First-principles data

Compound & Symmetry & System & Method & Remark & Density of states N(E) averaged over approximately E_F ± 0.2 eV [states/eV per atom] \\
\hline
hexagonal AlZn3Ca2(10-10) surface & No. 194 & 14.5 Å thin film & PBEsol & doubtful & 0.386 \\